Calculated properties

compound  space group  method  result  expt.
Sr4NiRe2O12  R-3m  r²SCAN+U  magnetic moment on the nickel atom 1.71 μB  -
Ag$_{3}$PdCl$_{6}$F$_{2}$  C2/m, No. 12  DFT (r2SCAN)  magnetic moment on the fluorine atom 0.09 μB  -
Ba$_{4}$SnP  P4/mmm, No. 123  DFT (r2SCAN)  magnetic moment on the barium atom 0.05 μB  -
CoNi$_{8}$Cu$_{2}$  C2/m, No. 12  DFT (r2SCAN)  magnetic moment on the cobalt atom 2.06 μB  -
SrMgZn  P$\bar{6}$2m, No. 189  DFT (r2SCAN)  magnetic moment on the strontium atom 0.03 μB  -
C$_{10}$H$_{18}$CuN$_{4}$O$_{14}$P$_{4}$  P$\bar{1}$, No. 2  r²SCAN+rVV10  magnetic moment on the copper atom 0.71 μB  -
Zr3NbPd12  P4/mmm  DFT (r2SCAN)  magnetic moment on the niobium atom 0.80 μB  -
TaVRuAl  F$\bar{4}$3m, No. 216  DFT (r2SCAN)  magnetic moment on the tantalum atom 0.04 μB; magnetic moment on the vanadium atom 2.24 μB; magnetic moment on the ruthenium atom 0.25 μB  -
CoNi$_{3}$  P6$_{3}$/mmc, No. 194  DFT (r2SCAN)  magnetic moment on the cobalt atom 2.08 μB; magnetic moment on the nickel atom 0.81 μB  CoNi3 (Fm-3m): ordered moment 1.9 μB (for Co, neutron diffraction), ordered moment 0.6 μB (for Ni, neutron diffraction)
HfTiFeIr  F-43m  DFT (r2SCAN)  magnetic moment on the hafnium atom -0.18 μB; magnetic moment on the titanium atom -0.50 μB; magnetic moment on the iron atom 1.96 μB; magnetic moment on the iridium atom 0.17 μB  -
Bi$_{6}$ZrO$_{12}$  R$\bar{3}$, No. 148  DFT (r2SCAN)  magnetic moment on the bismuth atom 0.03 μB  -
EuMg$_{2}$H$_{6}$  P4/mmm, No. 123  DFT (r2SCAN)  magnetic moment on the europium atom 6.69 μB  -
CaVMoO$_{6}$  Cc, No. 9  r²SCAN+U  magnetic moment on the vanadium atom 0.72 μB  -
Hf2Mo  I4/mmm  DFT (r2SCAN)  magnetic moment on the hafnium atom 0.16 μB; magnetic moment on the molybdenum atom -0.08 μB  -
C$_{7}$H$_{7}$ClCoN$_{2}$O$_{4}$  C2/c, No. 15  r²SCAN+rVV10  magnetic moment on the cobalt atom 2.56 μB; magnetic moment on the chlorine atom 0.08 μB  -
C4H16ClN8NpO6  C2/c  r²SCAN+rVV10  magnetic moment on the neptunium atom 1.55 μB  -